## PtPdSn8 (C222), +2% uniaxial strain along [100], other dimensions held
SCAN results
computed electronic band gap: 0.00 eV

## orthorhombic Ag6ZnSi (Pmm2), biaxially strained by +2.25% in the (001) plane
PBE+D3(BJ) results
computed electronic band gap: 0.00 eV

## t-HfO2, [100] axis strained uniaxially by +3%
HSE06@PBE results
computed electronic band gap: 6.32 eV
measured: HfO2 (phase not stated): band gap 6.0 eV (gate oxide)

## cubic SiPd (F-43m)
PBE results
computed electronic band gap: 0.00 eV
measured: SiPd (B31, Pnma): band gap 0 eV (a metal, no gap)

## orthorhombic GaBN2 (Pmm2)
GW (G0W0@PBE) results
computed electronic band gap: 3.74 eV

## YGaN2 (R-3m)
HSE06@PBE results
computed electronic band gap: 2.72 eV

## cubic HTlO2 (Pa-3)
HSE06 results
computed electronic band gap: 0.66 eV

## tetragonal ordered Ge0.5Si2.5N4 (I-4), biaxially strained by +4.5% in the (100) plane
r2SCAN results
computed electronic band gap: 3.73 eV

## Ti5C2N3 (I4/mmm), +3% uniaxial strain along [001], other dimensions held
PBE results
computed electronic band gap: 0.00 eV

## InGa5P3As3 (Cm)
PBEsol results
computed electronic band gap: 0.65 eV

## tetragonal Na2Si2O5 (P4/mmm), biaxially strained by +1% in the (100) plane
r2SCAN results
computed electronic band gap: 2.23 eV

## cubic perovskite BaTiO3
HSE03 results
computed electronic band gap: 2.81 eV
measured: band gap 3.41 eV (thermal gap from high-temperature equilibrium conductivity (above 600 C), conductivity minimum vs PO2)